DFT results

formula	space group	case	functional	remark	result
O adsorbed on clean Ir(100), coverage 10.2 nm⁻²	-	removal of one surface atom as Ir(g), lateral cell area of 1.18 nm²	RPBE//r2SCAN+rVV10	not checked against measurements; a rebuilt layer, which a real surface needn't reach; an upper bound	removal energy (at the easiest site found, with any ligands taken from the surface) 7.25 eV
N diffusion along the coincidence interface between Mo (110) and Ru (0001)	-	15:16 lattice match, 24.7° rotation, strains of 3% and 0.9% in Ru	r²SCAN	this method missed its lab check; an idealized interface	segregation energy from its most stable site in bulk Mo (negative if bound) -0.88 eV
S migration (outward) at ZrSi2(021) (Si termination)	-	c < a < b axes, S loading 1.6 atoms/nm², from the preferred subsurface site (depth 0–2.58 Å) out to the preferred surface site	BEEF-vdW on rescaled rev-vdW-DF2 geometries	not checked against measurements; metastable, as a structure with a displaced host atom lies over 1 eV lower	overall barrier (without zero-point energy) 0.24 eV
cuprite cuprous oxide	-	H_{i}-v_{Cu} associate, charge 0, C3v symmetry, local vibrational mode: the highest of 5, mainly a stretch of O-H	RPBE at r2SCAN's lattice	may depend on the cell's size and k-points	harmonic wavenumber 1500 cm-1
O vacancy with 2 neighboring O replaced by 2 N, near the a-HfO2/a-SiO2 interface	-	in the amorphous HfO2, 0.3 Å away from interface 1	HSE06	one site in one model	net spin moment (charge state +1) 1 μB; largest Hirshfeld spin of one atom, on N (charge state +1) 0.71 μB
IrAl	Pm-3m	interstitial Br, most stable site, Br taken from HBr with release of H2	RPBE on rescaled r2SCAN geometries	not checked against measurements; the real crystal is probably full of vacancies, unlike this ideal one; the small cell strains the interstitial, raising its energy	solution energy (without zero-point energy) 10.67 eV; solution energy (with zero-point energy from r2SCAN) 10.69 eV
antipolar Pbca phase of Hf0.5Zr0.5O2 with Al and Ta substituted on 6.25% and 6.25% of the cation sites, respectively	-	coherent with the (001) plane of the polar phase at 0% biaxial strain, in its own most stable orientation, one SQS supercell (Hf14Zr14Al2Ta2O64)	PBEsol	not checked against measurements	energy relative to the polar Pca21 film 9.9 meV per formula unit
c-silicon	-	Bi_{Si}-Au_{Si} associate, total magnetic moment 0 μB for q = 0 and 1 μB for q = -1	DD-r2SCAN	the spin is unsure; such values missed their lab check	emission width at 0 K (electron capture at charge 0) 0.09 eV; emission width at 0 K (hole capture at charge -1) 0.09 eV
4H-silicon carbide	P63mc	Sc_{Si}-Cl_{C} associate, 4H polytype, charge +1, spin 1/2, on the quasi-cubic site of C and the quasi-cubic site of Si, about Cs symmetry, nucleus: Si with 4 C at 1.88 to 1.90 Å, 3.31 Å from the atom with the most spin	HSE06	-	net spin on the atom (in its Voronoi cell) 0.019 electrons; net s spin on the atom (in its PAW sphere) 0.009 electrons; net p spin on the atom (in its PAW sphere) 0.007 electrons
α-quartz SiO2(0001) with 9.7 geminal silanols per nm², after 9.7 exchanges per nm² of OH for Cl	-	one impact of a neutral 25 eV Ar atom, incident along the normal, on a line that passes 1.93 Å from Cl 0.7 Å above the top and 0.54 Å from O 1.4 Å below the top, slab at 0 K	r2SCAN molecular dynamics	one trajectory, not a mean	greatest depth of the Ar (below the host's highest atom, negative above it) 1.55 Å; closest approach of the projectile to any Cl atom 2.16 Å; closest approach of the projectile to any O atom 1.68 Å; closest approach of the projectile to any Si atom 1.90 Å
am-Ga2O3	-	O atom (bonded to 3 Ga; 1.94 Å from the defect) at an O vacancy (charge +2; the missing O was bonded to 3 Ga; nearest metals Ga at 1.9 Å, Ga at 2.1 Å, Ga at 2.4 Å, Ga at 3.5 Å and Ga at 3.5 Å)	HSE06 on r2SCAN geometries	such values missed their lab check; a learned potential made the glass	quadrupole coupling C_Q of ¹⁷O 5.93 MHz
a bilayer of boron phosphide on MoSSe (Se-Mo-S from the bottom) in AbA Ba stacking	-	sites lettered from the bottom, anions in capitals, strained to a common lattice	r2SCAN+rVV10	not checked against measurements	valence band maximum relative to the vacuum above (at K) -5.359 eV; share of the valence band maximum on layer 1 from the bottom 1 %; share of the valence band maximum on layer 2 from the bottom 99 %; conduction band minimum relative to the vacuum above (at K) -4.360 eV; share of the conduction band minimum on layer 1 from the bottom 100 %; share of the conduction band minimum on layer 2 from the bottom 0.00 %
wurtzite ZnO with Li on 4.17% of the cation sites and compensating vacancies on 2.08% of the O sites	-	stress-free, one quasi-random Zn46Li2O47 cell	r2SCAN+rVV10	-	volume per cation site 23.46 Å³; c/a ratio 1.608; mean internal parameter u 0.3811
wurtzite AlN with Ca on 12.5% of the cation sites and Sn on 12.5% of the cation sites	-	stress-free, one quasi-random Al36Ca6Sn6N48 cell, uniform polarization reversal through the layered hexagonal structure	r2SCAN+rVV10	-	mean travel of the anions relative to the cations 1.192 Å; effective charge of an anion over its travel -3.00 e
HF-mediated Si–N bond cleavage in the Si(OH)3-NH2 cluster model of SiN_x in water	-	with 4 extra explicit water molecules and 1 M etchant, via an associative route	ωB97M-V/SMD//B3LYP-D4	this method missed its lab check; ωB97M-V's Si-N barriers are far below those from measured etch rates	gas-phase electronic part of the Gibbs energy barrier at 25 °C 52.6 kJ/mol; continuum solvation part of the Gibbs energy barrier at 25 °C -21.8 kJ/mol; zero-point part of the Gibbs energy barrier at 25 °C -12.2 kJ/mol; thermal enthalpy part of the Gibbs energy barrier at 25 °C 2.6 kJ/mol; entropic (-TΔS) part of the Gibbs energy barrier at 25 °C -5.5 kJ/mol
fourth transition state in the aqueous cleavage of the Si-O bond of SiF3-OGa(OH)2(H2O) (a cluster model of a silicate of Ga) by HF	-	3 further explicit waters, etchant at 1 mol/L, associative path; at this point: H transfer	B3LYP-D4/C-PCM	-	Si-O distance (bond to the leaving group) 1.844 Å; magnitude of the imaginary frequency 580 cm-1
amorphous indium gallium zinc oxide with an atomic ratio of In:Ga:Zn = 3:2:1	-	H atom (neighbours Ga at 1.58 Å (which has 3 O), In at 2.22 Å (5 O); nearest O at 2.62 and 2.65 Å; H at 2.17 Å) at an O vacancy holding two H (charge 0; as two H on metals; the missing O was bonded to 2 In and 1 Ga; nearest metals Ga at 2.0 Å, In at 2.0 Å, In at 2.2 Å, Ga at 3.2 Å and Ga at 3.4 Å)	HSE06 on r2SCAN geometries	such values missed their lab check, which had only other elements; a learned potential made the glass	quadrupole coupling C_Q of ²H 0.066 MHz; field-gradient asymmetry η 0.26
vacuum-separated ZrO2 (112) slab containing 8 cation planes and constructed from the tetragonal structure (space group P42/nmc)	-	indexed with a = 3.6 Å, b = 3.6 Å, c = 5.2 Å, 3 × (O → NH) per 37 Å² on each surface	r2SCAN on r2SCAN+rVV10 geometries	not checked against measurements; the bare film is only metastable	energy change from the bare film (per O replaced by NH, taking up NH3 and giving off H2O, negative if favorable) 0.932 eV
clean (0001) surface of cobalt	-	C atom (in CH3Zn; bonded to 3 H and Zn) of reacted ZnMe2 (split into CH3Zn (on Co) and CH3 (on Co)), θ = 1.19 nm⁻²	PBEsol ΔSCF on r2SCAN+rVV10 geometries	not checked against measurements; other products may be lower; the hole is probably overscreened in this small cell; a charge-transfer final state, so the main line may lie higher	core-level C 1s binding-energy shift (relative to C bonded to 3 H and Zn in gaseous ZnMe2, after adding the adsorbate-free surface's work function) -1.45 eV
aqueous-phase [Mn(C2H5O7P2)(H2O)4]−	-	octahedral, sextet, ligand bound by 2 phosphoryl O, protonated at alcohol O and phosphoryl O; ligand, in any protonation state: 1-hydroxyethane-1,1-diphosphonate	ωB97M-V/SMD//B3LYP-D4 with no outer waters	-	HOMO energy -8.784 eV; LUMO energy (may be a diffuse state) 0.581 eV; continuum solvation energy -509.6 kJ/mol; dipole moment (about the center of mass) 24.79 D
Al4Sb3As	P-43m	point defect Hf_{Al}, ordered alloy, elemental reference states for all atomic chemical potentials	r2SCAN+rVV10 with HSE06 band edges	not checked against measurements	formation energy with Fermi level in mid gap 1.07 eV; most stable charge with Fermi level in mid gap 1 e
interstitial O near the a-ZrO2/a-Al2O3 interface	-	distance to interface 2 = 5.1 Å, in a-Al2O3, CN(O) = 2 at q = +2, CN(Al) = 3 at q = -2	HISS	one site in one model; a metastable level in HSE06; the defect moves or rebonds away from this site; not converged with the cell's size; the same calculation in HSE06 missed its lab check	transition level above valence band of amorphous ZrO2 (-1/-2) 2.09 eV
MoO2Br2 + GeH4 → MoH(O)2Br + GeH3Br ligand-exchange transition state in the gas phase	-	on the singlet surface	ωB97X-D3(BJ)	-	magnitude of the imaginary frequency 265 cm-1; Mo-Ge distance (additional bond between the two reactants) 3.25 Å; Mo-Ge Mayer bond order (additional bond between the two reactants) 0.18; total Hirshfeld charge on the first reactant's atoms -0.15 e
Cp2Mg on the clean Pt(111) surface	-	molecular adsorbate, areal density 0.94 nm⁻²	r2SCAN+rVV10	partly dissociated, with a bond stretched by over 18%	largest change in Mg-C bond length on adsorption 2.118 Å; largest change in C-C bond length on adsorption 0.090 Å; largest change in C-H bond length on adsorption 0.017 Å
Ni2Si	Pnma	dissolved Co, rich limits set by the pure elements or spontaneous vacancies, ignoring other compounds	r²SCAN	not checked against measurements	equilibrium activation energy of diffusion as an interstitial, from its most stable site (Ni-rich) 3.90 eV; equilibrium activation energy of diffusion as an interstitial, from its most stable site (Si-rich) 4.56 eV
bare In0.5Ga0.5As(110)	-	etch step *InF + HF(g) → *InF-F + H (on 1 As) (HF splitting its H-F bond; once the site has reacted with 1 HF), 1.46 nm² cell	r2SCAN+rVV10	the alloy is an ordered stand-in; the saddle covers only a later part of the step; charges from the smooth valence density	total Bader charge of the atoms that came from the gas (at the transition state) -0.48 e
GaN(0001), with three F for every four top Ga atoms	-	ligand transfer F* + Si(CH3)4 → CH3* + SiF(CH3)3, which hands CH3 to a top Ga atom (originally bonded to 3 N and 3 F), 1.40 nm² cell	HSE06-D3(BJ)//r2SCAN+rVV10	r2SCAN+rVV10 missed its lab check on barriers; a higher saddle may lie on the way; the polar slab has an unscreened field	activation barrier (from the adsorbed state) 0.61 eV; transition-state energy (relative to the separated reactants) -0.83 eV; reverse barrier (from the adsorbed products) 1.15 eV
8-formula-unit perovskite SrZrO3 cell containing 1 Sc and 1 Nb in place of Zr atoms	-	lowest-energy arrangement found, stress-free, space group P-1, pseudocubic axes with a ≤ b ≤ c, single domain at 0 K, clamped strain	PBEsol	the same calculation in r2SCAN+rVV10 missed its lab check; its force constants are noisier than usual	lowest principal static permittivity 39.6; middle principal static permittivity 43.1; highest principal static permittivity 47.9
W2C	P-31m	Cl migration by the interstitial mechanism, at the highest saddle for diffusion within the (001) plane, Cl next to 6 W and 5 C	r²SCAN	-	shortest Cl-W distance 2.38 Å; shortest Cl-C distance 2.56 Å; distance of Cl from the nearest ideal W site 2.11 Å; length of Cl's hop 2.13 Å
reaction Rh(C2H4)2(acac)* → Rh(CH3C(O)CHC(CH2)O)(C2H4)2* + H* on Rh(211) precovered with 5.6 CH3 per nm²	-	1.78 nm² cell, acac: acetylacetonate	optB88-vdW//rev-vdW-DF2	the same calculation in rev-vdW-DF2 missed its lab check on clean surfaces' barriers; it binds differently on the clean surface	energy of the transition state less that on the clean surface, both relative to the gas 2.08 eV
Ru(0001), with a quarter layer of O in hcp hollows (2×2)	-	band of the bend of CH bonded to two C and Ru (the 6th highest in wavenumber of 7 such; 4 modes per cell) at the reacting site after the step RuCp2 → Ru(C5H5)* + C5H5*, 1.0 nm² cell	r2SCAN+rVV10	such values missed their lab check in r2SCAN+rVV10; the product may have lower forms	harmonic wavenumber (intensity-weighted mean) 900 cm-1
amorphous Ta2O5 with 4.7 OH per nm²	-	Zr atom (in C7H12NOZr; bonded to O, N and 5 C, and to O of the surface) of the adsorbed product of the step O-Zr(C5H5)(NMe2)2* + H2O → O-Zr(C5H5)(NMe2)(OH)* + HNMe2 (earlier: ZrCp(NMe2)3 binds at O-H and loses NMe2 as HNMe2), coverage 0.79 per nm²	r2SCAN ΔSCF on r2SCAN+rVV10 geometries	its lab check passed, but had no case like this; one small patch, and a learned potential made the glass; the surface is metastable, as it has a lower form; its calibration, in a metal, may not carry over; the product may have lower forms; less sure for a transition metal in a compound	core-level Zr 3d5/2 binding energy (from the vacuum level of the adsorbate-free surface, calibrated to one measured line) 185.86 eV